| Formula | System | Functional | Remark | Result |
|---|---|---|---|---|
| SiH2I2(ads) → SiH2I(ads) + I(ads) on Ni-terminated δ-Ni2Si(100) (axes b < a < c), Si-precovered at 13.4 nm⁻² | 1.05 nm² cell | RPBE//rev-vdW-DF2 | the surface itself rearranges; the saddle is mainly another motion than the bond's breaking; the reactant is unbound in this method, so this means little | activation energy from the adsorbed reactant 0.35 eV |
| elementary step CHCCCH* → CHCCC* + H* at the Al/Ru-terminated (110) surface of RuAl | - | RPBE//rev-vdW-DF2 | - | activation energy from the adsorbed reactant 0.92 eV; ETS − E(gas-phase reactant) -2.05 eV |
| reaction Ti(N(CH3)2)2Cl2* → Ti(N(CH3)2)2Cl* + Cl* on Al-terminated Al3Ti(110) precovered with 8.6 Cl per nm² | 1.4 nm² cell | rev-vdW-DF2 | this method missed its lab check on clean surfaces' barriers; the surface itself rearranges; the layer rearranges into a higher form than its reference, and a lower one may exist; may include a further rebuilding of the surface; the layer is metastable; only an estimate, as no saddle converged | activation energy from the adsorbed reactant 1.68 eV; ETS − E(gas-phase reactant) 1.04 eV |
| reaction SiH3N(CH3)2* → N(CH3)2* + SiH3* on Ni/Si-terminated NiSi(111) precovered with 8.6 CO per nm² | 1.16 nm² cell | optB88-vdW//rev-vdW-DF2 | the same calculation in rev-vdW-DF2 missed its lab check on clean surfaces' barriers; the surface itself rearranges; the layer rearranges into a higher form than its reference, and a lower one may exist; only an estimate, as no saddle converged | activation energy from the adsorbed reactant 2.60 eV; ETS − E(gas-phase reactant) 1.96 eV |
| reaction CoCp2* → Co(cyclo[CCHCHCHCH])(Cp)* + H* on Co/Si-terminated CoSi(100) precovered with 6.4 Cl per nm² | 1.56 nm² cell | r²SCAN+rVV10//rev-vdW-DF2 | the same calculation in rev-vdW-DF2 missed its lab check on clean surfaces' barriers; includes a transfer of charge that depends on the cell, and is probably overstated; the slab's lower magnetic state isn't used | activation energy from the adsorbed reactant 0.78 eV |
| reaction MoO2(acac)2* → MoO(acac)2* + O* on Mo(110) precovered with 4.6 H per nm² | 1.75 nm² cell, acac: acetylacetonate | optB88-vdW//rev-vdW-DF2 | the same calculation in rev-vdW-DF2 missed its lab check on clean surfaces' barriers; an adsorbed state may be short-lived | activation energy from the adsorbed reactant 0.24 eV |
| reaction Pt(CH3)3(Cp)* → Pt(cyclo[CCHCHCHCH])(CH3)3* + H* on Si-terminated PtSi(011) (axes b < a < c) precovered with 5.7 I per nm² | 1.58 nm² cell | rev-vdW-DF2 | this method missed its lab check on clean surfaces' barriers; the surface itself rearranges; the layer rearranges into a higher form than its reference, and a lower one may exist | activation energy from the adsorbed reactant 1.87 eV |
| reaction AlH3(N(CH3)3)* → AlH2(N(CH3)3)* + H* on Al/Sc-terminated Al3Sc(111) precovered with 3.4 N(CH3)2 per nm² | 1.16 nm² cell | r²SCAN+rVV10//rev-vdW-DF2 | the same calculation in rev-vdW-DF2 missed its lab check on clean surfaces' barriers; the layer rearranges into a higher form than its reference, and a lower one may exist; an adsorbed state may be short-lived | activation energy from the adsorbed reactant 0.09 eV |
| reaction Si3H8* → SiH3SiH2* + SiH3* on Si-terminated CoSi2(111) precovered with 3.4 acac per nm² | 1.49 nm² cell, acac: acetylacetonate | r²SCAN+rVV10//rev-vdW-DF2 | the same calculation in rev-vdW-DF2 missed its lab check on clean surfaces' barriers; the layer has a lower arrangement that the search missed; the barrier may be too low, as DFT didn't follow the whole path | activation energy from the adsorbed reactant 1.02 eV; ETS − E(gas-phase reactant) 0.68 eV |
| the reaction Mo(NH3)(PF3)3* → Mo(NH2)(PF3)3* + H* on Mo/N-terminated β-Mo2N(001) | - | RPBE//rev-vdW-DF2 | only an estimate, as no saddle converged | activation energy from the adsorbed reactant 0.55 eV |
| AlH2F_ads → AlHF_ads + H_ads on aluminum-terminated NiAl(100) | - | optB88-vdW//rev-vdW-DF2 | the same calculation in rev-vdW-DF2 missed its lab check | activation energy from the adsorbed reactant 0.40 eV; ETS − E(gas-phase reactant) -2.17 eV |
| splitting of surface-bound SiHBr2 into surface-bound SiHBr and one bromine adatom on the molybdenum/silicon-terminated (110) face of tetragonal MoSi2 | - | rev-vdW-DF2 | this method missed its lab check; the saddle has no imaginary mode on a rigid slab; the saddle is mainly another motion than the bond's breaking | activation energy from the adsorbed reactant 0.27 eV |
| Ir(100): C2H4* → 2 CH2* | - | RPBE//rev-vdW-DF2 | - | activation energy from the adsorbed reactant 1.25 eV; ETS − E(gas-phase reactant) 0.33 eV |
| reaction Pt(CH3)2(cod)* → Pt(CH2)(CH3)(cod)* + H* on Pt(111) | cod: 1,5-cyclooctadiene | rev-vdW-DF2 | this method missed its lab check; it probably has a faster way to split | activation energy from the adsorbed reactant 0.77 eV; ETS − E(gas-phase reactant) -1.33 eV |
| reaction SiH2Cl2* → SiHCl2* + H* on Si-terminated IrSi(011) (axes b < a < c) precovered with 10.2 F per nm² | 1.57 nm² cell | optB88-vdW//rev-vdW-DF2 | the same calculation in rev-vdW-DF2 missed its lab check on clean surfaces' barriers; the surface itself rearranges; the layer rearranges into a lower form than its reference; an adsorbed state may be short-lived; it may split as it lands; the layer has a lower arrangement that the search missed; counts from the reactant's rearranged layer; the search may have missed a lower arrangement of the layer; may include a further rebuilding of the surface | activation energy from the adsorbed reactant 0.52 eV |
| the reaction CO* → C* + O* on Rh(100) | - | RPBE//rev-vdW-DF2 | - | activation energy from the adsorbed reactant 2.31 eV; ETS − E(gas-phase reactant) 0.64 eV |